With PET-OMAD-S (machine-learned potential), we obtain for the neutral Cu vacancy (V_Cu) in NbRhCu4 (F-43m) (24-atom host supercell, chemical potentials taken from the elemental phases) an E_f of 0.9 eV. With mBEEF, we obtain for a neutral Al vacancy (site 2 of 5) in Ga3Al5P6As2 (Pm) (32-atom cell, from the pure elements) (remark: doubtful: it includes the strain energy of another functional's geometry) an E_f of 5.7 eV. Calculations on a neutral B interstitial in Hf4Ir3Zn (I4/mmm) (32-atom cell, from the pure elements) with PBEsol yield an E_f of -0.4 eV. Calculations on the neutral Ga vacancy (V_Ga) (next to 1 As and 3 P) in In3Ga4P4As3 (R3m) (42-atom host supercell, chemical potentials taken from the elemental phases) with r2SCAN (remark: doubtful) yield an E_f of 4.3 eV. With PBEsol, we obtain for a neutral Ru-on-Ni antisite (next to 11 Ni and 1 Ru) in RuNi8 (I4/mmm) (27-atom cell, Ni-rich) an E_f of -0.1 eV. Calculations on the neutral Zr vacancy (V_Zr) (14-fold site) in Zr3RuFe2 (P4/mmm) (24-atom host supercell, chemical potentials taken from the elemental phases) with PBEsol yield an E_f of 4.1 eV. Calculations on the neutral Rh vacancy (V_Rh) in TiRhAs (P31m) (27-atom host supercell, chemical potentials taken from the elemental phases) with vdW-DF-cx (remark: doubtful: it includes the strain energy of another functional's geometry) yield an E_f of 1.3 eV. Calculations on a neutral In-on-S antisite (In_S) (site 2 of 4) in ordered In0.25Ga0.75S (R3m) (32-atom host supercell, chemical potentials taken from the elemental phases) with r²SCAN+D3(BJ) (remark: doubtful) yield an E_f of 3.4 eV.